DFT results

Task: estimate the r2SCAN meta-GGA result for Hf<sub>4</sub>InC<sub>2</sub>Se (space group P-6m2).
Answer: EFG V<sub>zz</sub> (In) -26.4 ×10²¹ V/m², η of the EFG at In 0.00, magnitude of the In quadrupole coupling constant 492 MHz, highest-frequency In NQR line 82.0 MHz, EFG V<sub>zz</sub> (C) 0.22 ×10²¹ V/m² and η of the EFG at C 0.00

Task: estimate the r2SCAN+rVV10 result for C<sub>12</sub>H<sub>13</sub>BF<sub>2</sub>O<sub>4</sub> (space group P-1).
Answer: mean Bader atomic volume of carbon 9.4 Å^3, mean Bader atomic volume of hydrogen 6.5 Å^3, mean Bader atomic volume of boron 1.1 Å^3, mean Bader atomic volume of oxygen 14.5 Å^3 and mean Bader atomic volume of fluorine 15.8 Å^3

Task: estimate the r2SCAN meta-GGA result for Sc<sub>2</sub>MgPt<sub>9</sub> (space group P4/mmm).
Answer: formation enthalpy -0.96 eV per atom

Q: What does r2SCAN meta-GGA give for MgPtCuIn (space group F-43m)?
A: The reflectance at a wavelength of 450 nm is 52 %, the reflectance at a wavelength of 550 nm is 38 %, the reflectance at a wavelength of 633 nm is 67 % and the reflectance at a wavelength of 650 nm is 72 %.

Task: estimate the r2SCAN meta-GGA result for Cu<sub>3</sub>OF<sub>5</sub> (space group P-1).
Answer: magnetic moment 0.00 Bohr magnetons per atom

Q: What does r2SCAN meta-GGA give for Na3Ir(NO2)6 (space group R-3m)?
A: The energy above the convex hull is 72 meV per atom, the atomisation energy per atom is 4.08 eV per atom, the density is 3.33 g/cm3 and the formation energy per atom including spin-orbit coupling is -0.753 eV per atom.

Task: estimate the r2SCAN meta-GGA result for MgMnPdPt (space group I-4m2).
Answer: mean Bader atomic volume of magnesium 5.2 Å^3, mean Bader atomic volume of manganese 11.5 Å^3, mean Bader atomic volume of palladium 19.8 Å^3 and mean Bader atomic volume of platinum 24.3 Å^3

Task: estimate the r2SCAN+rVV10 result for Tl3Tm3NpS8 (space group R-3m) (remark: 4f levels left out).
Answer: calculated energy gap 1.07 eV

Q: What does r2SCAN meta-GGA give for AcIrH<sub>4</sub> (space group C2/c)?
A: The Pugh's ratio B/G is 3.03, the longitudinal sound velocity is 3.30 km s⁻¹, the speed of sound (transverse waves) is 1.58 km s⁻¹, the Debye velocity is 1.78 km s⁻¹, the θ<sub>Debye</sub> is 230 K and the κ<sub>L</sub>,min is 0.68 W/(m·K).

Q: What does r2SCAN meta-GGA give for ZrPt<sub>5</sub>Ga (space group P4/mmm)?
A: The Zr 4d projected DOS at the Fermi level (states/eV per Zr atom) is 0.17, the Pt 5d projected DOS at the Fermi level (states/eV per Pt atom) is 0.24, the Ga 4s projected DOS at the Fermi level (states/eV per Ga atom) is 0.024 and the Ga 4p projected DOS at the Fermi level (states/eV per Ga atom) is 0.13.

Task: estimate the r2SCAN meta-GGA result for Ba<sub>2</sub>Ca<sub>3</sub>Pd<sub>2</sub> (space group C2/m).
Answer: Ba 5p electron count per atom (filled states) 6.0, occupied Ba 5p band centre relative to E<sub>F</sub> -14.27 eV, Pd 4d electron count per atom (filled states) 9.7 and occupied Pd 4d band centre relative to E<sub>F</sub> -2.86 eV

Task: estimate the r2SCAN+U shifted to the HSE06 gap result for Ni3Mo2O8(SeO3) (space group P-1).
Answer: static index of refraction (electronic only) 2.20, ε<sub>inf</sub> 4.83, refractive index at 589 nm 2.28, zero-frequency electronic birefringence Δn(0) 0.074, 589 nm birefringence 0.081 and Abbe value 20

Q: What does r2SCAN+U give for BaW<sub>2</sub>O<sub>6</sub> (space group C2/m)?
A: The magnetic moment is 0.22 Bohr magnetons per atom.

Task: estimate the r2SCAN meta-GGA result for BaAl<sub>2</sub> (space group P4/nmm).
Answer: C11 60.0 GPa, C12 -0.2 GPa, C13 20.6 GPa, C33 33.8 GPa, C44 18.5 GPa and C66 35.8 GPa

Q: What does r2SCAN meta-GGA give for Sr<sub>6</sub>AlRu<sub>2</sub>O<sub>12</sub> (space group C2/m)?
A: The largest spin magnetic moment in an atom-centered sphere is 1.30 μB.

Task: estimate the r2SCAN meta-GGA result for LiCmTi<sub>2</sub>O<sub>6</sub> (space group Pmc2<sub>1</sub>).
Answer: hole mass along the b-axis 3.0 m₀ and m<sub>h</sub>* (∥ c) 23 m₀

Task: estimate the r2SCAN meta-GGA result for Heusler LiAg<sub>2</sub>Sn.
Answer: λ at the reflectance dip 640 nm and R at the reflectance dip 19 %

Task: estimate the r2SCAN meta-GGA result for Ca<sub>6</sub>Pd<sub>5</sub>In (space group Immm).
Answer: EFG V<sub>zz</sub> (In) -1.40 ×10²¹ V/m², η of the EFG at In 0.69, magnitude of the In quadrupole coupling constant 26.0 MHz and highest-frequency In NQR line 4.17 MHz

Task: estimate the r2SCAN meta-GGA result for BaRh2In2 (space group Fddd).
Answer: ε<sub>1</sub> at 633 nm -2.7 and imaginary relative permittivity (2nk) at 633 nm 16

Q: What does r2SCAN+rVV10 give for BiHgCl3 (space group P-1)?
A: The Bi 6s electron count per atom (filled states) is 2.0, the bismuth 6s band centre (filled states only, valence band top at zero) is -10.24 eV, the Bi 6p electron count per atom (filled states) is 2.1, the Hg 5d electron count per atom (filled states) is 9.9, the mercury 5d band centre (filled states only, valence band top at zero) is -6.06 eV and the Cl 3p electron count per atom (filled states) is 5.5.

Q: What does r2SCAN meta-GGA give for Mo<sub>4</sub>GaGeC<sub>2</sub> (space group P-6m2)?
A: The reflectance at a wavelength of 450 nm is 48 %, the reflectance at a wavelength of 550 nm is 53 %, the reflectance at a wavelength of 633 nm is 60 % and the reflectance at a wavelength of 650 nm is 60 %.

Task: estimate the r2SCAN+rVV10 result for RaTe<sub>2</sub> (space group C2/c).
Answer: shortest Te–Te bond length 2.84 Å and minimum Ra–Te interatomic distance 3.59 Å

Task: estimate the r2SCAN meta-GGA result for Zr<sub>2</sub>AlSb<sub>3</sub> (space group P-4m2).
Answer: density of states at the Fermi level with spin-orbit coupling 0.35 per eV per atom

Task: estimate the GW (G₀W₀@r2SCAN) result for Co<sub>2</sub>B<sub>2</sub>O<sub>5</sub> (space group P-1).
Answer: calculated energy gap 3.96 eV